Simulation summary

Cu0.5Ag1.5O (Pn-3m), random alloy by r²SCAN → atomic volume 16.5 Å3/atom
HfTi<sub>2</sub>Pt<sub>4</sub>Sb<sub>4</sub> (101) surface (I-42m), half a plane of Sb termination above Pt, from the bulk band edges by HSE06 → ionization energy 4.98 eV
CoS<sub>2</sub>O<sub>6</sub>F<sub>2</sub> (P-3) by HSE06 → computed bandgap in the monolayer limit 4.93 eV
LaTa<sub>3</sub>O<sub>9</sub> (100) surface (Pnma), Ta<sub>2</sub>O<sub>3</sub> termination above O, from the bulk band edges by r²SCAN → electron affinity 2.76 eV
YNiGa<sub>2</sub> (Cmcm), dilute limit of Ir doping by r²SCAN (remark: it replaces Ni) → heat of solution ΔH<sub>sol</sub> at the solubility limit 0.11 eV, solute relaxation volume 5.6 Å³ per solute atom
CoNiSi4 (R-3m), (10-11) surface, ending in half a plane of Ni over Si by r²SCAN → outward relaxation of surface Ni atoms relative to the slab center -0.21 Å
Ba<sub>2</sub>MgBi<sub>2</sub> (Cmc2<sub>1</sub>), europium incorporated on the barium sublattice, Wyckoff site 4a, x = 0, y = 0.03, z = 0 by r²SCAN+rVV10 with HSE06 band edges (remark: further charges may be stable) → number of unpaired electrons (q = 0) 7
Cs2Ac2ZrSe6 (C2/m), Nb on Zr's site by r²SCAN+rVV10 with HSE06 band edges → emission FWHM at room temperature for hole capture in charge state 0 0.32 eV
NbSe2Cl2 (P-1), Cl vacancy, site 2i at 0.42 0.85 0.22 by r²SCAN+rVV10 with HSE06 band edges → (+/0) charge transition level above the VBM 0.89 eV, donor ionization energy (+/0) 0.98 eV, acceptor ionization energy (0/-) 1.05 eV, (0/-) charge transition level below the CBM 0.83 eV
Ti5Ga2C3 (R-3m) by r²SCAN → atomic volume 12.9 Å3/atom
NiFe<sub>5</sub>O<sub>8</sub> (R-3m) by r²SCAN → atomic volume 10.3 Å3/atom
YRh<sub>2</sub>GeSi (101) surface (I4mm), half a plane of Y termination above Rh by r²SCAN → mean specific surface energy 1.94 J/m², average isotropic surface stress (positive = tensile) 0.5 N/m
Ti3Mn2In (P4/mmm), (101) surface, ending in Ti over TiIn by r²SCAN → vacuum work function 3.87 eV
MgHfMoO<sub>6</sub> (P4<sub>2</sub>nm), vacant hafnium site by r²SCAN with HSE06 band edges (remark: further charges may be stable) → number of unpaired electrons (q = +1) 1, number of unpaired electrons (q = -4) 0.00
Zn<sub>2</sub>MnPd<sub>2</sub>O<sub>8</sub> (310) surface (C2/m), O termination above O by r²SCAN → magnetic moment within the atomic spheres of the uppermost Mn atoms 2.35 Bohr magnetons
B1 YN, hydrogen at an interstitial site by r²SCAN with HSE06 band edges → (+/0) charge transition level above the VBM 1.10 eV, donor ionization energy (+/0) 0.00 eV